Within DFT (LDA), vanadium incorporated on the Mo sublattice in CGa2Mo2 (space group #194) (V doping level: 25%) is found to have a density of states within about 0.4 eV of the Fermi level of 0.452 states/eV per atom.
TaNb12Sb3 (space group Pmmm) was studied in DFT-PBEsol (remark: doubtful: the average over energy may be far from the value at the Fermi level itself, and can even change the other way), where its density of states within about 0.4 eV of the Fermi level equals 0.749 states/eV per atom.